Calculated properties

## 4H-SiC(0001) slab whose top Si atoms each carry one OH, ordered monolayer of the silanetriol C10H7F17O3Si (O-H* + R-Si(OH)3 → O-Si(OH)2R* + H2O, R = 1H,1H,2H,2H-perfluorodecyl), packing density 2.44 molecules/nm², 1 per supercell
BEEF-vdW on rev-vdW-DF2 geometries results
remark: this kind of calculation missed its lab check; on the hexagonally stacked one of this polytype's two terraces; such changes were mostly too negative; the silanes aren't cross-linked; the uncoated slab has two close forms, which differ in work function
change in work function after coating, taken as the vacuum-level step with band bending neglected: 0.29 eV

## clean tantalum (110) surface, ordered monolayer of the phosphonic acid C10H6F17O3P (R-PO(OH)2 → RPO3* + H2, R = 1H,1H,2H,2H-perfluorodecyl), packing density 3.72 molecules/nm², 2 per supercell
optB88-vdW on rev-vdW-DF2 geometries results
remark: this kind of calculation missed its lab check; such changes were mostly too negative; noisy by about 0.05 eV
work function change upon coating: -0.94 eV